Computed values

We ran r2SCAN+rVV10 on orthorhombic Cs₂In₂SiP₄ [Ibam] and found that its bulk elastic modulus is 32 GPa.
When orthorhombic HfZr₃Si₅Se [Cmcm] is calculated with r2SCAN meta-GGA, the bulk elastic modulus is 129 GPa.
When trigonal Mg₂Ni₂Ta₂O₉ [P3c1] is calculated with r2SCAN+U, the bulk elastic modulus is 177 GPa.
When monoclinic Sr₁₁Sb₄Te₅ [Cc] is calculated with r2SCAN+rVV10, the bulk elastic modulus is 34 GPa.